DFT results

Q: What does DFT-PBEsol give for ordered MgS<sub>0.2</sub>Te<sub>0.8</sub> (I-4m2, No. 119)?
A: The K<sub>0</sub> is 39 GPa.

Q: What does DFT-PBEsol give for SnGe<sub>2</sub>C (R3m, No. 160) (biaxially strained by +2% in the (0001) plane)?
A: The calculated band gap E<sub>g</sub> is 0.00 eV.

Task: estimate the SevenNet-l3i5 (machine-learned potential) result for Sn<sub>5</sub>SSe<sub>3</sub>Te (R3m, No. 160) (uniaxially strained by +1.5% along [0001], zero transverse strain) (remark: doubtful: a control may not isolate what it is meant to, or may not be quite as described; without LO-TO splitting).
Answer: maximum zone-center phonon frequency (no LO-TO splitting) 198 cm⁻¹

Q: What does PET-OMat-S (machine-learned potential) give for Cu<sub>3</sub>RuY<sub>4</sub> (P4/mmm, No. 123)?
A: The K<sub>0</sub> is 78 GPa.